{"formula": "Mn2(OH)F3", "sg": "Pm", "xc": "r²SCAN+U+rVV10", "volume per atom [Å^3/atom]": 11}
{"formula": "BaEuMg₂Ag₂", "sg": "Pmn2₁", "xc": "DFT-PBE", "volume per atom [Å^3/atom]": 29}
{"formula": "Th(AsO₄)Cl", "sg": "Cmcm", "xc": "DFT-r2SCAN", "magnetization M [Bohr magnetons per atom]": 0.0}
{"formula": "Cr4OS5", "sg": "C2", "xc": "DFT-r2SCAN", "crystallographic density D_x [g cm⁻³]": 4.10, "E_compound − E_competing phases [meV/atom]": 126, "atomisation energy per atom [eV atom⁻¹]": 4.31}